hydroxylated α-Al2O3(0001), with 15.3 bridging OH per nm², N atom (in a molecule with no bond to the surface; bonded to C and Mo; one of 2 alike) of intact adsorbed Mo(NtBu)2(NMe2)2, coverage 0.73 per nm² | r2SCAN ΔSCF on r2SCAN+rVV10 geometries (remark: not checked against measurements) | core-level N 1s binding-energy shift (relative to N bonded to C and Mo in gaseous Mo(NtBu)2(NMe2)2): -0.61 eV | initial-state part of the N 1s shift (relative to N bonded to C and Mo in gaseous Mo(NtBu)2(NMe2)2): 0.02 eV | final-state (screening) part of the N 1s shift (relative to N bonded to C and Mo in gaseous Mo(NtBu)2(NMe2)2): -0.63 eV
(111) facet of In2O3 in the bixbyite structure, hydroxylated to 3.4 bridging OH per nm², N atom (in C8H25HfN4; bonded to H, 2 C and Hf; donating an H bond to O) of reacted Hf(NMe2)4 (turned into C8H25HfN4 (with H from the slab, on In and O)), adsorbed at a surface density of 0.56 × 10¹⁴ per cm² | PBEsol ΔSCF on r2SCAN+rVV10 geometries (remark: not checked against measurements; other products may be lower) | core-level N 1s binding-energy shift (relative to N bonded to 2 C and Hf in gaseous Hf(NMe2)4): 0.48 eV
bare MgO(100), N atom (bonded to 2 C and Sn) of intact adsorbed Sn(NMe2)4, coverage 0.71 per nm² | PBEsol ΔSCF on r2SCAN+rVV10 geometries (remark: not checked against measurements) | core-level N 1s binding-energy shift (relative to N bonded to 2 C and Sn in gaseous Sn(NMe2)4): -1.25 eV
clean anatase TiO2(101) surface, N atom (in C4H12HfN2; bonded to 2 C and Hf) of the adsorbed product of the step Hf(NMe2)3* → Hf(NMe2)2* + NMe2* (earlier: Hf(NMe2)4 dissociates at its bond to NMe2), adsorbed at a surface density of 0.86 × 10¹⁴ per cm² | PBEsol ΔSCF on r2SCAN+rVV10 geometries (remark: not checked against measurements; the product may have lower forms) | core-level N 1s binding-energy shift (relative to N bonded to 2 C and Hf in gaseous Hf(NMe2)4): 0.01 eV